{"compound": "TaVPd2Al2", "space_group": "P-4m2", "method": "vdW-DF3-opt2", "remark": "without LO-TO splitting", "top zone-centre optical mode [cm-1]": 320}
{"compound": "LaLuY2O6", "space_group": "Pm", "system": "-0.5% [100] uniaxial strain", "method": "DFT (PBEsol)", "static dielectric constant ε0": 20}
{"compound": "NaCaP", "space_group": "P-62m", "method": "DFT (PBEsol)", "ΔEf [eV/atom]": -0.8}
{"compound": "LiO", "space_group": "C2/m", "system": "-2.4% uniaxial strain along [010]", "method": "DFT (PBEsol)", "lowest Γ-point phonon frequency excluding acoustic modes (imaginary reported as negative) [cm-1]": 217.3, "average lattice thermal conductivity at 300 K [W/m-K]": 12.44, "average κL at 300 K (isotopically pure) [W/m-K]": 12.54}
{"compound": "ScGe2SbSeS4", "space_group": "Cm", "method": "r2SCAN+rVV10", "theoretical energy gap [eV]": 1.1}
{"compound": "BaSr5S2Se4", "space_group": "Cm", "method": "DFT (PBEsol)", "relative permittivity εr (electronic contribution, averaged over directions)": 5.258, "directionally averaged long-wavelength refractive index": 2.293}
{"compound": "FrLuTe2", "space_group": "P63/mmc", "method": "PET-MAD-S 1.6 (machine-learned potential)", "remark": "without LO-TO splitting", "top zone-centre optical mode [cm-1]": 138}
{"compound": "CdI2-type PdTe2", "method": "r2SCAN+rVV10", "remark": "without LO-TO splitting", "top zone-centre optical mode [cm-1]": 182}
{"compound": "AuTlBr4", "space_group": "C2/m", "method": "rVV10", "ΔEf [eV/atom]": -0.7}
{"compound": "Cs2LiAlCl6", "space_group": "Fm-3m", "system": "at 1 GPa", "method": "r2SCAN meta-GGA", "lowest Γ-point phonon frequency excluding acoustic modes (imaginary reported as negative) [cm-1]": 65.15, "relative permittivity εr (electronic contribution, averaged over directions)": 2.930, "directionally averaged long-wavelength refractive index": 1.712, "optical anisotropy Δn (ne − no)": 0.000}
{"compound": "Cs4Ca2Te3S", "space_group": "Cm", "method": "HSE06 hybrid DFT", "cell volume per atom [Å³/atom]": 48}
{"compound": "Co5Ge", "space_group": "P2/m", "method": "AM05", "magnetization M [μB/atom]": 1.1}
{"compound": "LiInAs", "space_group": "P-3m1", "method": "DFT (PBEsol)", "bulk elastic modulus [GPa]": 44}
{"compound": "ordered Ge2.5Sn1.5C3", "space_group": "Cm", "method": "PET-MAD-S 1.6 (machine-learned potential)", "cell volume per atom [Å³/atom]": 16}
{"compound": "GaSbTa2O8", "space_group": "P2", "method": "DFT (PBEsol)", "relative permittivity εr (electronic contribution, averaged over directions)": 6.219, "directionally averaged long-wavelength refractive index": 2.494}
{"compound": "Ga4Al2AsSb5", "space_group": "P3m1", "method": "DFT (PBEsol)", "ΔEf [eV/atom]": -0.1}